Simulation summary

According to r2SCAN+rVV10, a neutral interstitial hydrogen atom in WC-type ZrSe (P-6m2, No. 187) (supercell of 54 atoms) has a density of electronic states g(E) within roughly 0.4 eV on either side of the Fermi level of 0.191 states/eV per atom.
At the OFR2 level, a neutral titanium vacancy in Ti2Al5 (I4/mmm, No. 139) (supercell of 35 atoms) shows a density of electronic states g(E) within roughly 0.4 eV on either side of the Fermi level of 0.656 states/eV per atom.
At the GGA-PBEsol level, a neutral cobalt vacancy (site 2 of 3) in Mn6Co5Pt (Immm, No. 71) (supercell of 24 atoms) shows a density of electronic states g(E) within roughly 0.4 eV on either side of the Fermi level of 0.882 states/eV per atom, a spin polarization near the Fermi level of 68.07 %, a total spin magnetic moment of the cell of 47.37 Bohr magnetons and a maximum spin magnetic moment on a single atom of 3.030 Bohr magnetons.
At the r²SCAN level, TiVSn2S8 (P2/m, No. 10) shows a density of electronic states g(E) within roughly 0.4 eV on either side of the Fermi level of 0.275 states/eV per atom, a spin polarization near the Fermi level of 57.36 % and a maximum spin magnetic moment on a single atom of 1.106 Bohr magnetons.
At the HSE06 level, neutral interstitial carbon in W4C3 (R-3m, No. 166) (supercell of 28 atoms) shows a density of electronic states g(E) within roughly 0.4 eV on either side of the Fermi level of 0.364 states/eV per atom.
At the HSE06 level, S substituting for C in Ti3AlC2 (P63/mmc) (1 in 16) shows a density of electronic states g(E) within roughly 0.4 eV on either side of the Fermi level of 0.248 states/eV per atom.
According to r2SCAN+SOC, Ta3Sn (Pm-3n, No. 223) has a density of electronic states g(E) within roughly 0.4 eV on either side of the Fermi level of 0.935 states/eV per atom.
According to N12, neutral interstitial antimony in Co2Sb3 (R-3c, No. 167) (supercell of 30 atoms) (remark: doubtful: the average over energy may be far from the value at the Fermi level itself, and can even change the other way) has a density of electronic states g(E) within roughly 0.4 eV on either side of the Fermi level of 0.686 states/eV per atom.
According to r2SCAN+SOC, iridium-site palladium in MgMoIr2 (P4/mmm, No. 123) (1 of 16 replaced) has a density of electronic states g(E) within roughly 0.4 eV on either side of the Fermi level of 0.542 states/eV per atom.
According to GGA-PBEsol, zinc-site tin (next to 1 Co, 2 Mg and 9 Zn) in MgCoZn11 (P-1, No. 2) (1 of 22 replaced) has a density of electronic states g(E) within roughly 0.4 eV on either side of the Fermi level of 0.338 states/eV per atom.
According to r²SCAN, Sb substituting for Ta in AlB2-type TaB2 (P6/mmm) (6.25% Sb) has a density of electronic states g(E) within roughly 0.4 eV on either side of the Fermi level of 0.313 states/eV per atom.
According to HSE06, vanadium-site niobium in Sc2VNi9 (P4/mmm, No. 123) (1 of 4 replaced) has a density of electronic states g(E) within roughly 0.4 eV on either side of the Fermi level of 0.311 states/eV per atom.